Simulation summary

compound	space group	system	method	ionization energy [eV]
Al4As3Sb	Cm	(010) surface, 4.1 Å film	HSE06@PBE	5.91
CdScInO$_4$	R3m, #160	(11$\bar{2}$0) surface, 5.2-Å-thick slab	r²SCAN	5.53
CdHgS$_2$	R3m, #160	(11$\bar{2}$0) surface, 10.5-Å-thick slab	PBE	5.77
thortveitite-type Lu$_2$Si$_2$O$_7$	-	(110) surface, 5.3-Å-thick slab	BLYP	5.97